Calculated properties

## Bi₄HfZr₃ (space group Pmmn), Ta at the Hf position, site fraction 1/4
HSE06 results
D(E) averaged from about 0.4 eV below to about 0.4 eV above EF: 0.467 states/eV per atom

## CGeSi₆ (space group Pmm2)
r2SCAN+SOC results
D(E) averaged from about 0.4 eV below to about 0.4 eV above EF: 0.055 states/eV per atom

## Cr₃MoV₄ (space group Pmmm), neutral Cr antisite on the Mo site, supercell size: 32 atoms
revTPSS results
D(E) averaged from about 0.4 eV below to about 0.4 eV above EF: 1.021 states/eV per atom

## Pd8Zn2P (space group P4/mmm), Cd substituting for Zn, 1 in 8
r2SCAN+D3(BJ) results
D(E) averaged from about 0.4 eV below to about 0.4 eV above EF: 0.611 states/eV per atom

## MgPd₁₄Ti (space group P4/mmm), neutral Mg antisite on the Pd site (site 2 of 5), supercell size: 32 atoms
TM results
remark: doubtful: the average over energy may be far from the value at the Fermi level itself, and can even change the other way
D(E) averaged from about 0.4 eV below to about 0.4 eV above EF: 0.984 states/eV per atom

## Sr4In2N (space group I41/amd), Hf substituting for Sr (13-fold site), 1 in 16
r²SCAN results
D(E) averaged from about 0.4 eV below to about 0.4 eV above EF: 0.322 states/eV per atom

## SrHf3N4 (space group P63/mmc), O substituting for N (6-fold site), 1 in 24
r²SCAN results
D(E) averaged from about 0.4 eV below to about 0.4 eV above EF: 0.215 states/eV per atom

## G-phase Al₁₆Ni₇Ti₆, Zn at the Al position (12-fold site), site fraction 1/16
HSE06 results
D(E) averaged from about 0.4 eV below to about 0.4 eV above EF: 0.263 states/eV per atom

## BaGeIrSn (space group P4/nmm), Rh at the Ir position, site fraction 1/8
LDA results
D(E) averaged from about 0.4 eV below to about 0.4 eV above EF: 0.430 states/eV per atom

## NbSnZr (space group I4/mmm), Sb at the Sn position, site fraction 1/10
r²SCAN results
D(E) averaged from about 0.4 eV below to about 0.4 eV above EF: 0.515 states/eV per atom

## CsCl-type AlPd, Li at the Al position, site fraction 1/16
HSEsol results
D(E) averaged from about 0.4 eV below to about 0.4 eV above EF: 0.263 states/eV per atom

## B₃FeW₃ (space group Cmcm)
HISS results
D(E) averaged from about 0.4 eV below to about 0.4 eV above EF: 0.349 states/eV per atom

## A15 SiW₃, Ge at the Si position, 25% Ge substitution
GGA-PBEsol results
D(E) averaged from about 0.4 eV below to about 0.4 eV above EF: 0.428 states/eV per atom

## WPO5 (space group C2/c)
HSE12 results
remark: doubtful: the average over energy may be far from the value at the Fermi level itself, and can even change the other way
D(E) averaged from about 0.4 eV below to about 0.4 eV above EF: 0.208 states/eV per atom

## Al₂La₃Mg (space group P4/mmm), Ni at the Al position, site fraction 1/8
r²SCAN results
D(E) averaged from about 0.4 eV below to about 0.4 eV above EF: 0.724 states/eV per atom

## Al₅Nb₃ (space group P4/mmm), Ga at the Al position (next to 6 Al and 6 Nb), site fraction 1/20
HSE06 results
D(E) averaged from about 0.4 eV below to about 0.4 eV above EF: 0.342 states/eV per atom

## AuCoIn₃ (space group P3m1), Sn at the In position (9-fold site), site fraction 1/18
GGA-PBEsol results
D(E) averaged from about 0.4 eV below to about 0.4 eV above EF: 0.380 states/eV per atom

## HfZr2NbN4 (space group P4/mmm), Na substituting for Zr, 1 in 8
r2SCAN+SOC results
D(E) averaged from about 0.4 eV below to about 0.4 eV above EF: 0.317 states/eV per atom

## rhombohedral Bi (space group R-3m), Nb substituting for Bi, 1 in 32
r2SCAN+SOC results
D(E) averaged from about 0.4 eV below to about 0.4 eV above EF: 0.358 states/eV per atom

## HfCoAl2 (space group P4/mmm), neutral Co vacancy, 32-atom cell
r2SCAN+rVV10 results
remark: doubtful
D(E) averaged from about 0.4 eV below to about 0.4 eV above EF: 0.521 states/eV per atom
near-EF spin polarization: -14.93 %
total spin magnetic moment of the cell: 4.096 μ_B
maximum site-projected spin moment: 0.914 μ_B

## BaNiGa2 (space group Cmcm)
GGA-PBEsol results
D(E) averaged from about 0.4 eV below to about 0.4 eV above EF: 0.574 states/eV per atom

## MgCrO3 (space group R-3), Sc substituting for Cr, 1 in 8
GGA-PBEsol results
D(E) averaged from about 0.4 eV below to about 0.4 eV above EF: 0.473 states/eV per atom
near-EF spin polarization: 100 %
total spin magnetic moment of the cell: 13 μ_B
maximum site-projected spin moment: 1.681 μ_B

## AsSe₅Y₆ (space group C2/m)
GAM results
D(E) averaged from about 0.4 eV below to about 0.4 eV above EF: 0.448 states/eV per atom

## Rh₇Ru₅ (space group P2/m), neutral He at an interstitial site, supercell size: 24 atoms
r2SCAN+rVV10 results
D(E) averaged from about 0.4 eV below to about 0.4 eV above EF: 0.976 states/eV per atom

## Mo₂Se₈TaW (space group P6̄m2), Bi at the Mo position, site fraction 1/6
rev-vdW-DF2 results
D(E) averaged from about 0.4 eV below to about 0.4 eV above EF: 0.315 states/eV per atom

## Al₂Ga₂Yb (space group I4/mmm), neutral Ga vacancy, supercell size: 25 atoms
HISS results
D(E) averaged from about 0.4 eV below to about 0.4 eV above EF: 0.215 states/eV per atom

## Cu₃Ir₂Pt₂ (space group P1̄)
r2SCAN+rVV10 results
D(E) averaged from about 0.4 eV below to about 0.4 eV above EF: 0.834 states/eV per atom

## Sr3RhN3 (space group P63/m), Ga substituting for Rh, 1 in 4
v2-sregTM results
D(E) averaged from about 0.4 eV below to about 0.4 eV above EF: 0.579 states/eV per atom

## CPdTa₂ (space group R3̄m), neutral N at an interstitial site, supercell size: 28 atoms
HSE06 results
D(E) averaged from about 0.4 eV below to about 0.4 eV above EF: 0.406 states/eV per atom

## CGe₄Sn (space group I4̄m2)
HSE06 results
D(E) averaged from about 0.4 eV below to about 0.4 eV above EF: 0.113 states/eV per atom

## Bi₂ClEuO₄ (space group P4/mmm)
GGA-PBEsol results
D(E) averaged from about 0.4 eV below to about 0.4 eV above EF: 0.652 states/eV per atom
near-EF spin polarization: 99.92 %
maximum site-projected spin moment: 6.062 μ_B

## Zr2TiMo3N6 (space group P312), neutral N vacancy, 36-atom cell
HSE06 results
remark: doubtful: the cells may differ in a second way, such as a distortion that only some of them made, so their differences needn't come from the stated change
D(E) averaged from about 0.4 eV below to about 0.4 eV above EF: 0.223 states/eV per atom